Sc2Mg2Ru (I4/mmm) / r2SCAN meta-GGA / unscreened plasma energy of free electrons: 4.44 eV / least unscreened plasma energy over polarisations: 4.02 eV / lowest plasmon: 11.93 eV / plasmonic quality −ε1/ε2 at 633 nm: 0.27 / sunlight absorbed by an opaque piece: 39 % / daylight through a 10 nm film: 26 %